Computed values

2×1-reconstructed Ge(001), otherwise Cl-terminated, reaction Ge2H6(g) → GeH3* + GeH3* (dissociative adsorption) at the two atoms of one dimer (bare Ge and bare Ge), periodic surface cell, 2.56 nm² | HSE06-D3(BJ)//r2SCAN+rVV10 (remark: not checked against measurements) | E_ads of the unreacted molecule (negative = bound): -1.00 eV | E(product) − E(separated reactants): -2.43 eV
[In(C₁₀H₁₂N₂O₈)(H₂O)₂]− in water, dodecahedral, singlet, ligand bound by 2 amine N and 4 carboxyl O; ligand, in any protonation state: ethylenediaminetetraacetate | B3LYP-D4/C-PCM with no outer waters | maximum harmonic frequency ω_max: 3819 1/cm
SF₆ on clean α-Al₂O₃(0001), coverage 0.73 × 10¹⁴ cm⁻², molecular state | RPBE-D3//r2SCAN+rVV10 (remark: not checked against measurements) | adsorption energy (negative if bound): -0.29 eV
amorphous SiO₂ with 4.1 OH/nm², reaction [C2H3O2]* + Hf(OiPr)4 → OiPr* + [C2H3O2]Hf(OiPr)3 (Hf(OiPr)4 = tetraisopropoxohafnium) at a full inhibitor layer of acetic acid (bound by AcOH + OH* → C2H3O2* + H2O; 3.4 per nm²), less one molecule per cell,, simulation cell cross-section 1.45 nm² | HSE06-D3(BJ)//r2SCAN+rVV10 (remark: not checked against measurements; one patch of a glass that a learned potential made; the slab has a lower form) | reaction energy from the separated reactants to the adsorbed products: -1.59 eV | ΔE, separated reactants → separated products: -0.29 eV
reaction AlH(N(CH3)2)* → AlH* + N(CH3)2* on Al-terminated θ-CuAl2(001) | harmonic transition-state theory on rev-vdW-DF2 (remark: this method missed its lab check on barriers; the surface itself rearranges) | lg(k_fwd/s⁻¹) at 200 °C: 3.4 | lg(k_fwd/s⁻¹) at 300 °C: 5.2 | lg(k_fwd/s⁻¹) at 400 °C: 6.5 | lg(k_rev/s⁻¹) at 300 °C, site-normalised, unit coverages: 7.8
rutile TiO₂ in P4₂/mnm, Al substituting for Ti, charge 0, spin 1/2, about C1 symmetry, nucleus: O with 3 Ti at 1.95 to 1.96 Å, 2.73 Å from the atom with the most spin, mean of 2 alike | DD-PBE0 on HSE06 geometries | a_iso(¹⁷O): -2.93 MHz | electron–nuclear dipolar coupling constant T for ¹⁷O (A∥ = A_iso + 2T): -4.49 MHz | ¹⁷O CQ: 1.55 MHz | Voronoi spin population of the atom: 0.025 electrons
gaseous Al(EtCp)Me2, name: (ethylcyclopentadienyl)dimethylaluminium | binary-encounter-Bethe (BEB) theory on Hartree-Fock orbitals with an ωB97M-V threshold (remark: not checked against measurements) | total electron ionization (EI) cross-section maximum: 24.7 Å² | electron energy at the ionization cross section maximum: 72 eV
a-InGaZnO₄, Ga atom (bonded to 4 O; 3.69 Å from the defect) at interstitial H (charge -1; as a hydroxyl; nearest metals Ga at 2.5 Å, Ga at 2.7 Å, In at 2.8 Å, Ga at 3.2 Å and Zn at 3.2 Å) | HSE06 on r2SCAN geometries (remark: such values missed their lab check; a learned potential made the glass; it may ionize in a larger cell; metals trap two of the electrons, and in HSE06 such forms are almost never as stable as charge +1; includes a lasting rearrangement of the glass) | NQCC C_Q for Ga-71: 13.5 MHz
wurtzite ZnO(0001) film sandwiched between two Pd(111) electrodes under short-circuit boundary conditions, 8 cation planes thick, fcc Pd strained to fit the film, abrupt single-domain model, at the interface that the polarization points toward | r2SCAN+rVV10 (remark: not checked against measurements) | areal number density of film Zn to electrode Pd contacts: 25.9 per nm² | minimum distance between Zn in the film and Pd in the electrode: 2.51 angstrom | average length of interfacial contacts between Zn atoms of the film and Pd atoms of the electrode: 2.67 angstrom
reaction of adsorbed Al(N(CH₃)₂)2 with adsorbed TiBr₄ to form adsorbed Al(N(CH₃)₂)2Br and TiBr₃ on the Al-terminated (110) surface of γ-TiAl | RPBE//rev-vdW-DF2 (remark: this method puts whole depositions too far uphill; may include the slab's own magnetism) | ΔE of reaction with adsorbates at infinite separation: 0.02 eV
a shorted capacitor of polar (Pca21) Hf0.5Zr0.5O2 (001) between Si-ended CoSi2(001) electrodes, 16 cation planes thick, ordered alloy, fluorite-type CoSi2 strained to fit the film, abrupt single-domain model, polarization counted from cubic fluorite | LDA on r2SCAN+rVV10 geometries (remark: not checked against measurements; the electrode is strained by up to 5.1%) | out-of-plane electric field in the film (negative when opposite to the polarization): 0.0 MV/cm
NbCl₅ + SiHCl₃ → Nb(SiCl₃)Cl₄ + HCl (silylation, gas phase) | ωB97X-D3(BJ) | reaction entropy change ΔS at 298 K and a pressure of 1 bar: -16.5 J/(mol K) | zero-point energy correction to the reaction enthalpy: -6.0 kJ mol⁻¹
one Cu atom on free-standing pristine monolayer 1H-MoSe2 | HSE06+rVV10 on r2SCAN+rVV10 geometries (remark: the same calculation in r2SCAN+rVV10 missed its lab check) | binding strength at the deepest site, measured from the isolated atom (positive if bound): 1.26 eV | ΔETS for atom permeation, referenced to the gas-phase atom: 0.81 eV
the gas-phase reaction SiMe3(nPr) → SiHMe3 + propene | transition-state theory on ωB97M-V//PBE0-D3(BJ) (remark: not checked against measurements) | base-10 logarithm of the high-pressure limiting rate constant (in s⁻¹) at 200 °C: -26.6 | base-10 logarithm of the high-pressure limiting rate constant (in s⁻¹) at 300 °C: -19.6 | base-10 logarithm of the high-pressure limiting rate constant (in s⁻¹) at 400 °C: -14.7
gaseous MnMe(CO), name: carbonyl(methyl)manganese | ωB97M-V//ωB97X-D3(BJ) (remark: not checked against measurements; a structure keeps a stray imaginary mode) | IE_v: 7.08 eV | IP_ad: 6.48 eV
gaseous Rh(O)H⁺, quartet, cation of: hydridooxorhodium | ωB97X-D3(BJ) | ZPE correction: 0.238 eV